Within DFT-r2SCAN, BaAg<sub>2</sub>AuZn (#44) is found to have an Im ε<sub>inter</sub> at ħω = 3 eV of 4.7 and an Im ε<sub>inter</sub> at ħω = 5 eV of 4.3.

Within r2SCAN+rVV10 shifted to the HSE06 gap, K2MnHf3S8 (R3m) is found to have a n<sub>⊥c</sub> (λ = 589 nm) of 2.69 and a RI at 589 nm (along c) of 2.23.

Within r2SCAN+U, Tl<sub>2</sub>InNpI<sub>6</sub> (#146) is found to have a formation energy per atom of -0.97 eV/atom.

CaRuVO₆ (P3̄1c) was studied in DFT-r2SCAN, where its E(VB) − E(VB−1) in the spin channel of the valence-band maximum equals 0.00 eV.